Computed values

With r2SCAN with HSE06 band edges, we obtain for the RhGe/β-Ga2O3(100) interface (remark: this method failed its lab check) a barrier height Φ_Bn of 0.50 eV and a barrier height Φ_Bp of 3.69 eV. Calculations on SrSn(010)/GaAs(110) with r2SCAN+rVV10 with HSE06 band edges (remark: this method failed a lab check: a barrier's change between two metals on one substrate) yield a barrier height Φ_Bn of 0.40 eV and a barrier height Φ_Bp of 0.91 eV. Calculations on BaMoO3(111)/AlGa3N4(010) [wurtzite (11-20)] with r2SCAN+rVV10 with HSE06 band edges (remark: this method failed a lab check: a barrier's change between two metals on one substrate) yield a barrier height Φ_Bn of 1.21 eV and a barrier height Φ_Bp of 2.52 eV. Calculations on CoSi2(110)/K2PtS2(011) with r2SCAN+rVV10 with HSE06 band edges (remark: this method failed a lab check: a barrier's change between two metals on one substrate) yield a barrier height Φ_Bn of 0.74 eV and a barrier height Φ_Bp of 1.67 eV. With r2SCAN with HSE06 band edges, we obtain for the V3Sb/Si(110) interface (remark: this method failed its lab check) a barrier height Φ_Bn of 0.51 eV and a barrier height Φ_Bp of 0.60 eV. Calculations on Co2B(211)/As2Te3(201) with r2SCAN+rVV10 with HSE06 band edges (remark: this method failed a lab check: a barrier's change between two metals on one substrate) yield a barrier height Φ_Bn of 0.32 eV and a barrier height Φ_Bp of 0.35 eV. Calculations on TaSi2(10-10)/RbNdSe2(10-14) with r2SCAN+rVV10 with HSE06 band edges (remark: this method failed a lab check: a barrier's change between two metals on one substrate; 4f levels left out) yield a barrier height Φ_Bn of 0.76 eV and a barrier height Φ_Bp of 1.75 eV. With r2SCAN+rVV10 with HSE06 band edges, we obtain for the Ni(111)–LaAlO3(11−20) (rhombohedral perovskite structure) interface a barrier height Φ_Bn of 1.60 eV. With HSE06, we obtain for the interface of PtSi(110) on Si0.5Ge0.5(111) (remark: an idealized interface; the same calculation in r2SCAN failed its lab check) an n-type Schottky barrier height of 0.99 eV and a barrier height for hole injection from the contact of -0.07 eV. With r2SCAN+rVV10 with HSE06 band edges, we obtain for the NbSe2/ML MoSe2 junction (remark: this method failed a lab check: a barrier's change between two contacts, against spectra) a barrier height Φ_Bn of 1.645 eV and a barrier height Φ_Bp of 0.16 eV. With r2SCAN+rVV10 with HSE06 band edges, we obtain for the Pd(111)/ML ZrSe2 junction (remark: this method failed a lab check: a barrier's change between two contacts, against spectra) a barrier height Φ_Bn of 0.436 eV and a barrier height Φ_Bp of 0.606 eV. Calculations on a-Ti0.6Hf0.4O2 deposited on 4H-SiC with r2SCAN with hybrid band edges (remark: a learned potential made the glass; this method failed a lab check: barrier for electrons) yield a ΔE_c (Ti0.6Hf0.4O2 minus 4H-SiC) of -0.076 eV. With r2SCAN+rVV10 with HSE06 band edges, we obtain for P-6m2 MoP(10-11) on R3m KNO3(11-20) (remark: this method failed a lab check: a barrier's change between two metals on one substrate) a barrier height Φ_Bn of 0.63 eV and a barrier height Φ_Bp of 4.42 eV. With r2SCAN+rVV10 with HSE06 band edges, we obtain for δ-NbN(100)/CuAlTe2(001) (remark: this method failed a lab check: a barrier's change between two metals on one substrate) a barrier height Φ_Bn of 1.06 eV and a barrier height Φ_Bp of 1.05 eV. With r2SCAN+rVV10 with HSE06 band edges, we obtain for P4/mmm BaNb4O6(001) on F-43m ZnSe(110) (remark: this method failed a lab check: a barrier's change between two metals on one substrate) a barrier height Φ_Bn of 0.76 eV and a barrier height Φ_Bp of 1.58 eV. Calculations on the ZrH/GaN(000-1) interface with r2SCAN with HSE06 band edges (remark: this method failed its lab check) yield a barrier height Φ_Bn of 1.17 eV and a barrier height Φ_Bp of 1.98 eV. With r2SCAN with HSE06 band edges, we obtain for the HfSi2/Si(110) interface, with Sb segregation (remark: this method failed its lab check) a barrier height Φ_Bn of 0.31 eV and a barrier height Φ_Bp of 0.81 eV. With r2SCAN+rVV10 with HSE06 band edges, we obtain for Tc(0001)/Si2N2O(110) (remark: this method failed a lab check: a barrier's change between two metals on one substrate) a barrier height Φ_Bn of 3.70 eV and a barrier height Φ_Bp of 2.95 eV. Calculations on YPt2(110)/ZnSiN2(010) with r2SCAN+rVV10 with HSE06 band edges (remark: this method failed a lab check: a barrier's change between two metals on one substrate) yield a barrier height Φ_Bn of 2.37 eV and a barrier height Φ_Bp of 2.50 eV. With r2SCAN with hybrid band edges, we obtain for a-Al2O3 deposited on ML WS2 (remark: a learned potential made the glass; this method failed its lab check) a ΔE_c (Al2O3 minus WS2) of 1.828 eV and a ΔE_v (barrier for holes from WS2 into Al2O3) of 3.332 eV. Calculations on ScSb(100)/monoclinic Ga2O3(100) with r2SCAN+rVV10 with HSE06 band edges (remark: this method failed a lab check: a barrier's change between two metals on one substrate) yield a barrier height Φ_Bn of 0.04 eV and a barrier height Φ_Bp of 4.13 eV. Calculations on ZrSi2(010)/YCuO2(10-10) with r2SCAN+rVV10 with HSE06 band edges (remark: this method failed a lab check: a barrier's change between two metals on one substrate) yield a barrier height Φ_Bn of 1.51 eV and a barrier height Φ_Bp of 2.42 eV. Calculations on the LaPt5/3C-SiC(100) interface with r2SCAN with HSE06 band edges (remark: this method failed its lab check) yield a barrier height Φ_Bn of 0.66 eV and a barrier height Φ_Bp of 1.57 eV. With r2SCAN+rVV10 with HSE06 band edges, we obtain for I4/mcm V5Si3(110) on Fm-3m Mg2Sn(110) (remark: this method failed a lab check: a barrier's change between two metals on one substrate) a barrier height Φ_Bn of 0.13 eV and a barrier height Φ_Bp of -0.09 eV.